Simulation summary

According to r2SCAN+rVV10, Au1 Cu6 Si1 (P6̄m2) (remark: doubtful) has a density of states N(E) averaged over approximately EF ± 0.2 eV of 0.315 states/eV per atom.
According to LAK, Co1 Cu2 Ni3 (P3m1) has a density of states N(E) averaged over approximately EF ± 0.2 eV of 0.799 states/eV per atom, an electron spin polarization in an energy window around EF of -66.97 % and a maximum local spin moment of 1.991 Bohr magnetons.
At the OFR2 level, Cu1 Zn2 Zr3 (P4/mmm) shows a density of states N(E) averaged over approximately EF ± 0.2 eV of 0.834 states/eV per atom.
According to HSE06, Au2 La1 Pb2 (I4/mmm) has a density of states N(E) averaged over approximately EF ± 0.2 eV of 0.242 states/eV per atom.